DFT results

- orthorhombic MgVO3 (Cmcm): HSE calculated gap between filled and empty levels 4.010 eV, largest spin moment on one atom 0.793 μB
- tetragonal NbCrN (P4/nmm), tantalum at the niobium position, 1-in-8 replacement: GGA-PBEsol substitution energy 0.03 eV
- monoclinic Al2B4N5As (Cm), neutral aluminum vacancy (site 2 of 2), 24-site supercell: GGA-PBEsol density of states within about 0.4 eV of the Fermi level 0.223 states/eV per atom
- tetragonal PtNi2CuAl4 (P4mm): r²SCAN density of states within about 0.4 eV of the Fermi level 0.330 states/eV per atom
- monoclinic VFe2Pt2 (C2/m), (110) surface plane, 9.5 Å thick film: GGA-PBEsol (remark: doubtful) surface energy 2.87 J/m2
- rhombohedral magnesium hafnate (MgHfO3) (R-3): GGA-PBEsol lowest optical phonon at the zone centre (negative if imaginary) 128.0 cm⁻¹
- trigonal AgCu4Al3 (P3m1), (11-20) surface plane, 5.5 Å thick film: r²SCAN surface energy 1.18 J/m2
- orthorhombic Li9Sb2As (Immm): GGA-PBEsol volume 16.1 Å³/atom
- orthorhombic In2SnO5 (Cmcm): r²SCAN formation energy -1.80 eV/atom
- M'-type gadolinium tantalate, (010) surface plane, 10.9 Å thick film: SevenNet-0 (machine-learned potential) surface energy 0.62 J/m2
- monoclinic TaNbP2 (Pm): GGA-PBEsol volume 14.9 Å³/atom
- TiTa (P4/mmm), neutral Ta vacancy (14-fold site), 32-atom cell: r²SCAN largest shift of a host atom 0.341 Å
- rhombohedral MnZnCr3AlSe8 (R3m): r²SCAN hole mass (harmonic mean over directions) 0.469 m_e, largest spin moment on one atom 4.318 μB, energy of mixing from Mn2Cr3AlSe8 and Zn2Cr3AlSe8 in the R-3m structure 0.691 meV/atom
- tetragonal BaVO2H (P4/mmm), neutral oxygen interstitial, 30-site supercell, all Δμ = 0 relative to the elemental phases: r²SCAN formation energy -2.86 eV
- cubic Y2Ni6B (Fm-3m), (111) surface plane, 13.4 Å thick film: r²SCAN mean distance to the nearest neighbour 2.162 Å, distance between the film's outermost nuclei 11.75 Å, shortest distance between two atoms 1.970 Å
- orthorhombic Ga5AlP3Sb3 (Pmm2), neutral antisite aluminum on the phosphorus sublattice (site 3 of 3), 24-site supercell: DSH (remark: doubtful: the moment doesn't fit the electron count, so bands are partly filled on this k-mesh) calculated widest gap near the Fermi level 0.490 eV, calculated gap between filled and empty levels 0.000 eV, net spin moment of the cell 1.25 μB, largest spin moment on one atom 0.246 μB
- orthorhombic Ti6W3CoNi2 (Cmmm): GGA-PBEsol density of states within about 0.4 eV of the Fermi level 0.902 states/eV per atom, shear modulus (Hill average) 63.70 GPa, Young's modulus (Hill average) 171.8 GPa, highest zone-centre vibration of the computed cell 311.1 cm⁻¹, energy of mixing from Ti2WCo and Ti2WNi in the P4/mmm structure 0.169 meV/atom, Poisson's ratio (Hill average) 0.348
- orthorhombic Pt3Au (Cmmm), silver at the gold position, 1-in-8 replacement: GGA-PBEsol density of states within about 0.4 eV of the Fermi level 1.132 states/eV per atom
- tetragonal Fe13Co3 (P4/mmm), neutral cobalt vacancy (site 3 of 3), 32-site supercell: r²SCAN mean outward shift of the defect site's first shell of neighbours -0.086 Å, largest shift of a host atom 0.087 Å
- tetragonal zinc telluride (ZnTe) (P4/nmm): DFT-LDA calculated band gap 0.31 eV; vs experiment: ZnTe (F-43m): band gap = 2.26 eV (bulk)
- InGa2Al2N5 (Imm2), neutral Ga vacancy, 30-atom cell: r²SCAN net spin moment of the cell 3 μB, largest spin moment on one atom 0.589 μB
- triclinic Y6NiBr10 (P-1), (001) surface plane, 8.3 Å thick film: r2SCAN+rVV10 electron affinity 3.25 eV
- tetragonal SrRh2Sn2 (P4/nmm), neutral antisite rhodium on the tin sublattice (4-fold site), 30-site supercell, all Δμ = 0 relative to the elemental phases: r²SCAN formation energy 1.30 eV
- monoclinic RbLiZnO2 (C2/m), (110) surface plane, 12.7 Å thick film: r²SCAN ionization energy 3.45 eV
- hexagonal La2Cu9Mn3P7 (P-6), antimony at the phosphorus position (next to 3 Cu and 6 Mn), 1-in-14 replacement: GGA-PBEsol (remark: not the ground state) density of states within about 0.4 eV of the Fermi level 0.441 states/eV per atom, spin polarisation near the Fermi level -15.29 %, net spin moment of the cell 20.27 μB, largest spin moment on one atom 3.087 μB
- orthorhombic NiAuSn2 (Pmmn), (100) surface plane, 7.7 Å thick film: SCAN+rVV10 (remark: doubtful: it includes the strain energy of another functional's geometry) surface energy 0.88 J/m2
- orthorhombic Sc4As3Se (Cmmm): HSE12 density of states within about 0.4 eV of the Fermi level 0.199 states/eV per atom
- orthorhombic Nb3W3Mo2 (Immm), (100) surface plane, 9.0 Å thick film: optB88-vdW (remark: doubtful: it includes the strain energy of another functional's geometry) surface energy 2.96 J/m2
- cubic Mn2ZnGa (Fm-3m), (110) surface plane, 8.3 Å thick film: r²SCAN net magnetic moment 1.94 μB/atom
- Ta3AlC2 MAX phase, silicon at the carbon position, 1-in-16 replacement: r²SCAN lattice constant a 3.112 Å, lattice constant c 19.27 Å, mean distance from the doped site to its 6 nearest neighbours 2.364 Å, change in volume per atom 1.958 %
- TiMo3Se5Te3 (P1): MS-PBEl density of states within about 0.4 eV of the Fermi level 0.363 states/eV per atom
- AgMnSe2 (R3m), (11-20) surface, 7.3 Å film: HISS (remark: not the ground state; doubtful: this k-mesh is coarse for a metal) electron affinity 5.41 eV